At the HSE level, scandium on the silicon site next to vanadium on the silicon site in 4H-CSi (lowest formation energy configuration for each q) (remark: a charge isn't stable at this strain; not checked against measurements) shows a strain-induced shift in formation energy under +2% in-plane biaxial strain on (001), q = +1, E_F = E_VBM of -606 meV.